DFT (r2SCAN) predicts that Ba₂Ir₅Ga₂ in R-3m has a volume per atom of 18.9 Å3/atom.
DFT (r2SCAN) gives Sc₂CO(10-17) surface in R-3m a surface formation energy of 1.58 J m⁻².
DFT (r2SCAN) gives ordered Ba₀.₂₅Sr₀.₇₅BeF₄(001) surface in P1 a surface formation energy of 0.44 J m⁻².
DFT (r2SCAN) predicts that Y4Zr3Ta4C8 in C2/m has a volume per atom of 16.1 Å3/atom.
DFT (PBEsol) gives Lu₂Co₂Ga(011) surface in Immm (no spin) a surface formation energy of 1.69 J m⁻².
DFT (r2SCAN) predicts that Sr₂AlCrO₅(011) surface in Ima2 (remark: may be polar) has a surface formation energy of 1.54 J m⁻².
r²SCAN+rVV10 predicts that LaCu₃S₃(110) surface in Pnma has a surface formation energy of 0.79 J m⁻².
DFT (r2SCAN) predicts that BaMgO2 in P3121 has a bulk modulus K of 86 GPa.
DFT (r2SCAN) predicts that MnFeAs in F-43m has a density of 6.94 g/cm^3, a decomposition energy ΔEd (compound minus competing phases) of 217 meV atom⁻¹, an E_coh of 3.67 eV per atom and a density of states at the Fermi level of 0.19 per eV per atom.
DFT (PBEsol) gives Sc₃C₂F in Cmcm a density of 3.98 g/cm^3, a decomposition energy ΔEd (compound minus competing phases) of 55 meV atom⁻¹ and a density of states at the Fermi level of 0.13 per eV per atom.
r²SCAN+rVV10 predicts that ordered Mg₀.₅Hg₀.₅Se in Pmn2₁ has a ΔHf of -0.83 eV per atom.
DFT (r2SCAN) gives iron monoaluminide (FeAl) in P2₁/m a r.m.s. velocity on the Fermi surface of 2.68 10⁵ m/s, an intraband plasma frequency for a-axis polarisation of 2.04 eV, a plasma frequency along the b axis of 3.55 eV and a c-axis plasma frequency of 2.64 eV.
DFT (r2SCAN) gives La7Sc8ThO24 in P-1 a density of 6.06 g/cm^3, a decomposition energy ΔEd (compound minus competing phases) of 29 meV atom⁻¹, an E_coh of 7.15 eV per atom and a density of states at the Fermi level of 0.22 per eV per atom.
r²SCAN+rVV10 gives K₄Ba₅Pt₄Zn₄C₁₂ in P-3m1 (no spin) a density of 5.05 g/cm^3, an E_coh of 5.12 eV per atom and a density of states at the Fermi level of 0.294 per eV per atom.
r²SCAN+D4 gives Sc₂TaS₆ in C2/m a volume per atom of 20.8 Å3/atom.
hybrid DFT (HSE06) predicts that Mg₃₁Zn₈RuO₄₀ in Cmmm has a computed band gap Eg of 2.63 eV.
r²SCAN+rVV10 predicts that BaZn₂O₃ in Cmc2₁ has a ΔHf of -2.09 eV per atom.
r²SCAN+rVV10 predicts that CdRh2S4 in Fd-3m has a bulk modulus K of 114 GPa.
DFT (r2SCAN) predicts that Ti₂HgN in Cmcm has a volume per atom of 14.1 Å3/atom.
DFT (r2SCAN) gives ZnAl₂GeAs₄(110) surface in I-42m a surface formation energy of 0.78 J m⁻².
DFT (PBEsol) predicts that strontium selenate (SrSeO₄) in Ia-3d has a computed minimum direct band gap of 3.06 eV.
DFT (r2SCAN) gives the (11-20) surface of Ca₈Ga₁₂O₂₅(O₂) in R3m a surface formation energy of 1.26 J m⁻².
DFT (r2SCAN) predicts that RbSr₂Th₂Ti₄VO₁₆ in P2₁/c has a volume per atom of 13.0 Å3/atom.
r²SCAN+rVV10 gives PbMn₂O₆ in P-31m a ΔHf of -1.76 eV per atom.
r²SCAN+rVV10 predicts that SnV2I6 in R3m has a rigidity modulus of 10 GPa and a Young modulus of 26 GPa.
DFT (r2SCAN) predicts that LiSrGaN₂ in P-1 has a net magnetization of 0.00 μB per atom.
DD-RSH-CAM with spin-orbit coupling gives AgMg₂InO₄ in P-3m1 a computed band gap Eg of 3.96 eV.
hybrid DFT (HSE06) predicts that CuGe7V8O32 in Cm (remark: the magnetic order is undecided) has a net magnetization of 0.02 μB per atom.
hybrid DFT (HSE06) predicts that LiBiO3 in C2/m has a computed minimum direct band gap of 2.85 eV and a density of 6.83 g/cm^3. Experimentally, LiBiO3 (Pccn) has an optical gap of 1.7 eV (diffuse reflectance).
DFT (r2SCAN) gives AgZnTe₂(112) surface in I-42d a surface formation energy of 0.17 J m⁻².
r²SCAN+rVV10 predicts that Cs2PbC14Bi6 in Pm has a weighted surface energy γ̄ (Wulff shape) of 0.43 J m⁻², a proportion of the equilibrium particle surface occupied by the dominant facet type of 73 %, an ECS flatness of 6.68, a particle elongation (Gibbs–Wulff construction) of 1.04, a sphericity of the Wulff shape of 0.55 and a 5 nm particle formation energy of 0.078 eV per atom.
hybrid DFT (HSE06) gives Ac₃AsSe₃ in R3c a computed band gap Eg of 1.78 eV.